Computed values

- YGa$_{2}$Sn (space group P4/mmm): r²SCAN Y-site V$_{zz}$ -2.16 ×10²¹ V/m², asymmetry parameter η of the Y EFG tensor 0.00, Ga-site V$_{zz}$ 6.55 ×10²¹ V/m², asymmetry parameter η of the Ga EFG tensor 0.25, absolute value of eQV_zz/h at the gallium nucleus 27.1 MHz, highest ν$_{NQR}$(Ga) 13.7 MHz
- WNi$_{6}$Sb (space group Pmm2): r²SCAN W-site V$_{zz}$ 10.2 ×10²¹ V/m², asymmetry parameter η of the W EFG tensor 0.04, Sb-site V$_{zz}$ 1.38 ×10²¹ V/m², asymmetry parameter η of the Sb EFG tensor 0.95, absolute value of eQV_zz/h at the antimony nucleus 18.2 MHz, highest ν$_{NQR}$(Sb) 4.85 MHz